Crystal & Case & Functional & Remark & ¹⁷O quadrupole coupling constant (C_Q) [MHz] \\
\hline
melt-quenched amorphous InGaZnO4 (quench rate 3 K/ps) & O atom (bonded to 2 In and 1 Ga at 1.82 to 2.16 Å) (the lower in coupling of 2 such), quenched structure 2, no defects & r2SCAN with semicore states & such values missed their lab check; a learned potential made the glass & 4.29 \\